- hexagonal gallium nitride (P6_3mc, no. 186), brittle cleavage on a (10-10) plane containing an interstitial oxygen layer, B4 structure, planar density of oxygen atoms 1.51/nm², equivalent to 1 in 4 primitive cells of the plane, zero net cell charge, atomic layers 1.84 Å apart at the cleavage plane, each half ending in Ga and N: PBEsol on rescaled r²SCAN geometries (remark: not checked against measurements) change in unrelaxed cleavage energy per O atom with respect to the pristine crystal -1.57 eV, rigid-block cohesive strength estimated at the separation of maximum traction in r2SCAN 33.6 GPa, relative change in cohesive strength vs. the pure crystal (estimated at the r2SCAN peak-stress separation) -6.9 %